Calculated properties

Q: What does transition-state theory on r2SCAN+rVV10 give for a Si monomer on Ir(111) (remark: this method missed its lab check on barriers)?
A: The hop frequency per pathway in the easiest direction at 25 °C is 6.7e+06 s⁻¹, the hop frequency per pathway in the easiest direction at 100 °C is 1e+08 s⁻¹, the hop frequency per pathway in the easiest direction at 250 °C is 2.3e+09 s⁻¹ and the hop frequency per pathway in the easiest direction at 400 °C is 1.3e+10 s⁻¹.

Task: estimate the r2SCAN meta-GGA result for a F interstitial defect in 4H-silicon carbide in P6_3mc (4H polytype, charge -1, C3v symmetry, atom: the defect's F, with 3 Si and 6 C as neighbours) (remark: further local modes may be missing).
Answer: maximum eigenvalue of the atom's 3×3 on-site Hessian block (all other atoms frozen) 16.8 eV/Å², on-site force constant along the intermediate principal axis (all other atoms fixed) 16.6 eV/Å² and smallest eigenvalue of the on-site force-constant matrix with all other atoms held fixed 14.9 eV/Å²

Q: What does r2SCAN+rVV10 give for Ga/Nb co-substituted Pca2₁ ZrO2 (Ga on 3.12% of cation sites, Nb on 3.12% of cation sites) (stress-free, one quasi-random Zr30GaNbO64 cell, uniform polarization reversal through the tetragonal structure) (remark: this method missed its lab check; real films switch at far lower fields)?
A: The intrinsic Ec from the steepest slope of the path (forward) is 7.3 MV/cm and the backward intrinsic coercive field (maximum-slope estimate from the switching path) is 8.0 MV/cm.

Q: What does r2SCAN+rVV10//rev-vdW-DF2 give for decomposition of adsorbed SiClCH2CHCH2 to adsorbed CH2CHCH2 and adsorbed SiCl on Co/Si-terminated CoSi(100) (remark: the same calculation in rev-vdW-DF2 missed its lab check; the slab's lower magnetic state isn't used)?
A: The intrinsic activation energy of the surface step, from the adsorbed reactant is 0.99 eV.

Task: estimate the DFT-LDA result for ZrO2 in the tetragonal P42/nmc structure with Sr replacing 3.12% of the cations, charge-balanced by vacancies on 1.56% of the O sites (clamped to the polar phase's (001) plane at -3% biaxial strain, in its own lowest orientation, one quasi-random Zr31SrO63 cell) (remark: not checked against measurements).
Answer: shortest pseudocubic lattice parameter 4.871 angstrom, middle pseudocubic lattice parameter 5.066 angstrom and longest pseudocubic lattice parameter 5.163 angstrom

Task: estimate the HSE06 hybrid DFT result for N on the Al site in wurtzite aluminum nitride (charge -1, spin 1/2, about Cs symmetry, nucleus: N with 1 N at 1.45 Å and 3 Al at 1.92 to 2.06 Å, 1.45 Å from the atom with the most spin, mean of 2 alike).
Answer: isotropic ¹⁴N hfcc 1.37 MHz, dipolar hyperfine coupling T of ¹⁴N (A∥ = A_iso + 2T) 5.96 MHz, ¹⁴N nuclear quadrupole coupling constant 4.54 MHz, η 0.23, Voronoi spin population of the atom 0.105 electrons and Ns↑ − Ns↓ in the atom's PAW sphere 0.001 electrons

Q: What does transition-state theory on optB88-vdW//r2SCAN+rVV10 give for the reaction [C6H4N3]* + MoO2Cl2 → Cl* + [C6H4N3]MoO2Cl at a full inhibitor layer of benzotriazole (bound by benzotriazole + NH2* → C6H4N3* + NH3; 3.4 per nm²), less one molecule per cell, on amorphous Si3N4 film surface with NH2 and NH site densities of 4.3 and 4.3 nm⁻², respectively (1.16 nm² cell, gas at 10 Pa) (remark: not checked against measurements; from a constrained structure, not a true saddle; its edge-sharing tetrahedra may be unusually reactive; one patch of a glass that a learned potential made; the slab has a lower form; with estimated vibrations)?
A: The Arrhenius parameter Ea for the rate constant from the adsorbed state at 400 °C is 1.20 eV, the log10 of the surface reaction rate constant relative to the adsorbed state, k in s⁻¹, T = 400 °C is 4.3, the log10 of the rate constant of the reverse reaction in s⁻¹ at 400 °C is 11.0 and the log10 of the reactive sticking coefficient at 400 °C is -4.6.

Task: estimate the HSE06 ΔSCF on r2SCAN+rVV10 geometries result for a C atom (in a molecule with no bond to the surface; bonded to 3 H and Si; one of 3 alike) of intact adsorbed SiMe3(OMe) on a-SiO2 with OH coverage of 4.1 nm⁻² (coverage 0.69 per nm²) (remark: its lab check passed, but had no case like this; one small patch, and a learned potential made the glass; the surface is metastable, as it has a lower form).
Answer: C 1s core-electron binding energy (CEBE) from the adsorbate-free substrate's vacuum level on a scale anchored to one measured line 289.43 eV

Q: What does PBE0-D3(BJ)//ωB97X-D3(BJ) give for the gas-phase dissociation TaO2Br → TaOBr + O (remark: not checked against measurements; a ground state's spin is unsure)?
A: The BDE at 0 K is 6.79 eV.

Q: What does CCSD(T)//ωB97X-D3(BJ) give for the gas-phase dissociative ionization e⁻ + AlMe2Br → AlMeBr + CH3⁺ + 2 e⁻ (remark: not checked against measurements)?
A: The reaction threshold energy from thermochemistry at 0 K is 13.33 eV.

Task: estimate the ωB97M-V//r2SCAN+rVV10 with a CCSD(T) cluster correction result for the etch step (*Si)3SiH + MeOH(g) → (*Si)3Si(OCH3) + H2(g) (MeOH replacing H) on Si(111):H with one H per top Si (1.15 nm² cell) (remark: not checked against measurements).
Answer: reactant adsorption energy before reaction (negative means binding) -0.21 eV, energy change of reaction, separated reactants to products after desorption -0.68 eV, reaction energy before product desorption, relative to the separated reactants -0.75 eV and ΔE_des of the gaseous product 0.06 eV

Task: estimate the rev-vdW-DF2//r2SCAN+rVV10 result for the etch step *RuO2 + *Cl → RuO2Cl(g) (the Ru is an adatom, and takes Cl from the terrace) on Ru(0001) with 1.0 Cl/nm² on the terrace (1.01 nm² cell) (remark: not checked against measurements; a structure isn't fully relaxed; its electronic state is in doubt).
Answer: surface reaction energy before product desorption 0.95 eV

Task: estimate the r2SCAN+rVV10//rev-vdW-DF2 result for the reaction NH2NH* → NH2N* + H* on Ni(111) (remark: not checked against measurements).
Answer: ΔE_rxn (species adsorbed separately) 0.06 eV

Task: estimate the one-shot HSE06 on r2SCAN+rVV10 orbitals and geometries result for a substrate-free HfO2 film with a thickness of 8 cation layers, cut parallel to the (011) plane of the polar Pca21 crystal (polar axis c, with 1 × (OH⁻ added on the positive face and H⁺ added on the negative face) per 37 Å² cell) (remark: this method missed its lab check; sensitive to the arrangement of H; the k-mesh can miss a band edge).
Answer: ionization energy (IE) from the bulk VBM at the face with positive polarization charge 8.25 eV and IP (bulk VBM, P⁻ surface) 6.93 eV

Task: estimate the ωB97M-V//ωB97X-D3(BJ) result for gaseous IrOCl2 (name: dichlorooxoiridium).
Answer: GS spin multiplicity 2

Q: What does DD-RSH-CAM give for C on the O site in wurtzite beryllium oxide in P6_3mc (remark: the host's gap may be too wide)?
A: The (+4/+3) level relative to the valence band maximum is 3.31 eV, the (+4/+3) level's depth below the conduction band minimum is 8.37 eV, the (+1/0) level relative to the valence band maximum is 4.46 eV, the (+1/0) level's depth below the conduction band minimum is 7.21 eV, the (0/−1) level relative to the valence band maximum is 5.66 eV and the (0/−1) level's depth below the conduction band minimum is 6.01 eV.

Task: estimate the RPBE result for a H interstitial defect in tetragonal Al3Ti (titanium trialuminide) in I4/mmm (D022 structure) (remark: not checked against measurements).
Answer: formation energy above that of the most favorable H site, at the Al-rich extreme where the formation energy of a native defect falls to zero 0.00 eV, formation energy above that of the most favorable H site, at the Ti-rich extreme where the formation energy of a native defect falls to zero 0.00 eV and formation energy relative to the most stable H site, at the midpoint of the chemical potential range 0.00 eV

Task: estimate the RPBE + dilute-defect thermodynamics result for tetragonal Al3Ta (tantalum trialuminide) in I4/mmm (0.2 at.% excess Al, D022 structure) (remark: the same calculation in r2SCAN missed its lab check on diffusion in compounds).
Answer: apparent activation energy for diffusion parallel to c by the Al vacancy mechanism at 300 °C, formation and migration energies combined 2.94 eV, Arrhenius activation energy of Dc for the Al antisite-vacancy pair at 300 °C, including defect formation and migration 5.56 eV, Arrhenius activation energy of Dc for the Ta antisite-vacancy pair at 300 °C, including defect formation and migration 5.88 eV, Ea,eff for Al_i-mediated diffusion along [001] at 300 °C (formation + migration) 5.13 eV and Ea,eff for Ta_i-mediated diffusion along [001] at 300 °C (formation + migration) 8.27 eV

Q: What does RPBE give for the Σ59 (3 3 10)[1-10] symmetric tilt grain boundary in bcc Nb (remark: the same calculation in r2SCAN missed its lab check; may depend on the cell's size)?
A: The γGB is 1.209 J m⁻².

Q: What does PBEsol + Boltzmann transport with a constant mean free path give for L10 PtZn in P4/mmm (r2SCAN structure) (remark: the same calculation in r2SCAN missed its lab check)?
A: The ordinary RH (B ∥ a, B → 0, 295 K) is -0.123 ×10⁻¹⁰ m³/C, the 295 K low-field ordinary Hall coefficient (B along c, electrons negative, holes positive) is 3.77 ×10⁻¹⁰ m³/C and the orientation-averaged normal Hall coefficient at 295 K (low field, negative for n-type conduction) is 1.17 ×10⁻¹⁰ m³/C.

Task: estimate the r2SCAN+rVV10 on r2SCAN geometries result for an excess Au atom in non-crystalline As2Se3 (mean over cells' lowest sites) (remark: not checked against measurements; a learned potential made the glass; the guest binds to a flaw of the glass in some cells; a charge between them is left out, as it didn't stay on the guest; inside a band).
Answer: (+3/+1) level relative to the valence band maximum -0.16 eV

Task: estimate the r2SCAN meta-GGA result for a Cr interstitial defect in cubic Cu2O (cuprous oxide) in Pn-3m (remark: the guest may have taken a host atom's site).
Answer: QTAIM charge of the Cr atom with the defect in the +2 charge state 1.16 e and QTAIM charge of the Cr atom with the defect in the +1 charge state 1.03 e

Q: What does r2SCAN meta-GGA give for an In atom (bonded to 6 O; 3.59 Å from the defect) at interstitial H (charge -1; as a hydroxyl; nearest metals Ga at 2.4 Å, Zn at 2.7 Å, Ga at 2.8 Å, Zn at 2.8 Å and Zn at 3.0 Å) in amorphous indium gallium zinc oxide with an atomic ratio of In:Ga:Zn = 3:1:1 (remark: such values missed their lab check, which had only other elements; a learned potential made the glass; it may ionize in a larger cell; metals trap two of the electrons, and in HSE06 such forms are almost never as stable as charge +1; includes a lasting rearrangement of the glass; the sign means little, as η is near 1)?
A: The QCC C_Q for In-115 is -166 MHz and the quadrupole asymmetry parameter η is 0.92.

Q: What does rev-vdW-DF2 give for CH2CH* → C2H2* + H* on N/Ti-terminated TiN(100) (remark: not checked against measurements)?
A: The ΔE_rxn (species adsorbed separately) is 1.36 eV.

Task: estimate the optB88-vdW//rev-vdW-DF2 result for the reaction SiCl2I2* → SiClI2* + Cl* on Si-terminated C54-TiSi2(111) (remark: the same calculation in rev-vdW-DF2 missed its lab check).
Answer: intrinsic activation energy of the surface step, from the adsorbed reactant 0.71 eV and apparent activation energy relative to the gas-phase reactant 0.02 eV

Task: estimate the r2SCAN+rVV10 result for Y-doped wurtzite Al0.75Sc0.25N with Y on 4.17% of cation sites (stress-free, one quasi-random Al34Sc12Y2N48 cell) (remark: this method missed its lab check).
Answer: electromechanical coupling coefficient k_t² 15.9 %

Task: estimate the DFT-LDA result for anatase TiO2 with 2 In for Ti and 2 F for O in 8 formula units (lowest arrangement found, stress-free, space group P-421m, the ideal anatase cell's axes a ≤ b, single domain at 0 K and fixed strain) (remark: the same calculation in r2SCAN+rVV10 missed its lab check).
Answer: mean static relative permittivity 34.5, static dielectric tensor component εaa 40.5, static dielectric constant along b 40.5 and static dielectric constant along c 22.5

Task: estimate the HSE06 on r2SCAN geometries result for an O atom (bonded to 1 Ga and 2 Zn at 1.82 to 1.99 Å) (the higher in coupling of 2 such) in amorphous Ga-Zn oxide (Ga:Zn = 2:1) (defect-free, quenched sample 1) (remark: such values missed their lab check; a learned potential made the glass).
Answer: ¹⁷O quadrupole coupling C_Q (eQV_zz/h) 4.44 MHz

Task: estimate the ωB97X-D3(BJ) result for gaseous SiHMe2Cl⁺ (doublet, cation of: chlorodimethylsilane).
Answer: maximum C-Si-Cl angle 117 deg, C-Si-H bond angle (min.) 96 deg, maximum C-Si-H angle 121 deg and Cl–Si–H interatomic angle 114 deg

Q: What does DD-r2SCAN give for As on N's site next to a vacancy of Ga in wurtzite GaN in P63mc (net spin 1 μB at charge -2 and 0 μB at charge -3) (remark: such barriers missed their lab check, and real ones can be far lower)?
A: The electron capture barrier Eb (classical, CCD, initial charge state q = -2) is 0.00 eV and the Marcus electron-capture barrier, q = -2 is 0.00 eV.

Q: What does B3LYP-D4/C-PCM give for the third transition state in the aqueous cleavage of the Si-Si bond of Si(OSiH3)3-SiH3 (a cluster model of silicon under its native oxide) by OH⁻ (3 further explicit waters, etchant at 1 mol/L, associative path; at this point: H transfer)?
A: The Si–Si distance to the leaving group is 3.969 angstrom and the modulus of the imaginary frequency ωi is 686 cm⁻¹.

Task: estimate the r2SCAN-D4//ωB97X-D3(BJ) result for the gas-phase ion-pair formation e⁻ + iBu → iPr⁺ + CH2⁻ + e⁻ (parent molecule: isobutyl radical) (remark: not checked against measurements).
Answer: reaction threshold energy from thermochemistry at 0 K 10.70 eV